Calculated properties

| Crystal | Space group | Case | Functional | Remark | Energy relative to the C2/m structure [meV/atom] |
|---|---|---|---|---|---|
| SbS₂ | C2/m | initialized in the C2 phase | LDA | doubtful: it includes the strain energy of another functional's geometry | 0.90 |
| monoclinic sodium antimony disulfide | C2/c | relaxed from C2/c | r²SCAN+D3(BJ) | doubtful: it includes the strain energy of another functional's geometry | -22.77 |
| rutile-type silica | - | - | RPA@r²SCAN | - | -51.94 |
| CrNb₃ | Immm | - | AM05 | doubtful: it includes the strain energy of another functional's geometry | -0.65 |
| AsSb | Fm-3m | - | r²SCAN+D3(BJ) | - | 43.20 |
| CrAs₂ (chromium diarsenide) | Pnnm | - | GGA-PBEsol | not the ground state; doubtful | 78.00 |